DFT results

[HSE06//r2SCAN+rVV10] Si₀.₅Ge₀.₅(100)-(2×1), one H per dimer atom, with 6.5 H per nm² then replaced by I, removal of one surface atom as GeI(g), 1.23 nm² cell (remark: not checked against measurements; an upper bound; one random arrangement of the alloy): ΔE_removal at the most favorable site found, with any ligands drawn from the surface = 4.50 eV
[r2SCAN+rVV10] H-covered Al(110) at a coverage of 6.7 H atoms/nm², starting from the clean surface, removal of one surface atom as AlH3(g), 0.90 nm² cell (remark: not checked against measurements; a rebuilt layer, which a real surface needn't reach; an upper bound): ΔE_removal at the most favorable site found, with any ligands drawn from the surface = 1.88 eV
[rev-vdW-DF2//r2SCAN+rVV10] initially bare TiN(100), after replacing 2.8 N per nm² by 2 O each, removal of one surface atom as NO(g), 0.71 nm² cell (remark: not checked against measurements; a rebuilt layer, which a real surface needn't reach; an upper bound): ΔE_removal at the most favorable site found, with any ligands drawn from the surface = 7.60 eV
[r2SCAN+rVV10] S-covered Cu(110) at a coverage of 8.4 S atoms/nm², starting from the clean surface, removal of one surface atom as Cu(g), 0.72 nm² cell (remark: not checked against measurements; a rebuilt layer, which a real surface needn't reach; an upper bound): ΔE_removal at the most favorable site found, with any ligands drawn from the surface = 4.45 eV
[RPBE//r2SCAN+rVV10] F adsorbed on clean Ge(100)-p(2×2) with tilted dimers, 7.8 atoms/nm², removal of one surface atom as GeF4(g), 1.28 nm² cell (remark: not checked against measurements; a rebuilt layer, which a real surface needn't reach; an upper bound): ΔE_removal at the most favorable site found, with any ligands drawn from the surface = 1.64 eV
[HSE06//r2SCAN+rVV10] Si(110):H, one H on each top Si atom, after substituting F for 7.2 H per nm², removal of one surface atom as SiF(g), 1.25 nm² cell (remark: not checked against measurements; an upper bound): ΔE_removal at the most favorable site found, with any ligands drawn from the surface = 5.14 eV
[rev-vdW-DF2//r2SCAN+rVV10] initially bare amorphous InGaZnO4, after replacing 3.4 O per nm² by 2 Br each, removal of one surface atom as ZnBr2(g), 1.16 nm² cell (remark: not checked against measurements; a rebuilt layer, which a real surface needn't reach; an upper bound; one patch of a glass that a learned potential made): ΔE_removal at the most favorable site found, with any ligands drawn from the surface = 2.15 eV
[RPBE//r2SCAN+rVV10] initially bare NiAl(110), after adsorbing 13.0 Cl per nm², removal of one surface atom as Ni(g), 0.92 nm² cell (remark: not checked against measurements; a rebuilt layer, which a real surface needn't reach; an upper bound; r2SCAN+rVV10's magnetism here may be an artefact): ΔE_removal at the most favorable site found, with any ligands drawn from the surface = 4.37 eV
[RPBE//r2SCAN+rVV10] α-cristobalite SiO2(101) with 4.9 F per nm², after adsorbing 2.5 HF per nm², removal of one surface atom as SiF4(g), 1.63 nm² cell (remark: not checked against measurements; a rebuilt layer, which a real surface needn't reach; an upper bound): ΔE_removal at the most favorable site found, with any ligands drawn from the surface = 4.19 eV
[RPBE//r2SCAN+rVV10] monoclinic HfO₂ (1̄11), hydroxylated to 2.3 terminal and 2.3 bridging OH per nm², with 4.6 HCl adsorbed per nm², removal of one surface atom as H2O(g), 1.31 nm² cell (remark: not checked against measurements; an upper bound): ΔE_removal at the most favorable site found, with any ligands drawn from the surface = 0.70 eV
[RPBE//r2SCAN+rVV10] HBr-adsorbed β-Ga₂O₃(010) (rearranged, initially clean, 7.3 molecules/nm²), removal of one surface atom as H2O(g), 1.37 nm² cell (remark: not checked against measurements; a rebuilt layer, which a real surface needn't reach; an upper bound): ΔE_removal at the most favorable site found, with any ligands drawn from the surface = 0.97 eV
[RPBE//r2SCAN+rVV10] F-covered Mo(110) at a coverage of 3.6 F atoms/nm², starting from the clean surface, removal of one surface atom as Mo(g), 0.84 nm² cell (remark: not checked against measurements; an upper bound): ΔE_removal at the most favorable site found, with any ligands drawn from the surface = 6.49 eV